Compound  Case  Method  Remark  Mean Born effective charge of Ta along a [e]  Mean Born effective charge of Ta along b [e]  Mean Born effective charge of Ta along c [e]  Mean Born effective charge of O along a [e]  Mean Born effective charge of O along b [e]  Mean Born effective charge of O along c [e]
Bi/Ta co-substituted anatase TiO₂ with 1 Bi and 1 Ta on the Ti sublattice per 16 f.u.  space group P1, fully optimized lattice, most stable atomic arrangement found, axes referred to ideal anatase with a ≤ b  PBEsol on r2SCAN+rVV10 geometries  not checked against measurements  7.28  6.82  6.93  -3.14  -3.15  -2.76